First-principles data

MACE-MPA-0 (machine-learned potential) gives LaScAl2O6 in P4/mmm a K$_{0}$ of 199 GPa.

rigid-ion Morse (force field) gives BaCaZr$_{2}$O$_{6}$ in Pmm2 a K$_{0}$ of 170 GPa.

MACE-MPA-0 (machine-learned potential) gives CoPtGeSi in Pmn2$_{1}$ a K$_{0}$ of 163 GPa.

PET-OMAD-S (machine-learned potential) gives In3NPAs in P3m1 a K$_{0}$ of 72 GPa.

PBE+D3 predicts that In$_{4}$PN$_{3}$ in P-43m has a K$_{0}$ of 96 GPa.

SevenNet-l3i5 (machine-learned potential) predicts that In$_{2}$PSb in R3m has a K$_{0}$ of 43 GPa.

DFT (PBEsol) predicts that KNaAl$_{2}$Te$_{4}$ in I422 has a K$_{0}$ of 23 GPa.

GFN1-xTB (tight binding) predicts that Ga$_{4}$SbAs$_{2}$P in P-42m has a K$_{0}$ of 60 GPa.

MACE-MPA-0 (machine-learned potential) gives Sr$_{2}$ZrSnO$_{6}$ in C2/m a K$_{0}$ of 145 GPa.

DFT (PBEsol) predicts that antiperovskite Mn$_{3}$PdN in Pm-3m (remark: not the ground state) has a K$_{0}$ of 163 GPa.

MACE-MPA-0+D3(BJ) (machine-learned potential) gives Na2ZnSiO4 in C2221 a K$_{0}$ of 72 GPa.

MACE-MPA-0 (machine-learned potential) predicts that In2Hf2O7 in C2/m has a K$_{0}$ of 102 GPa.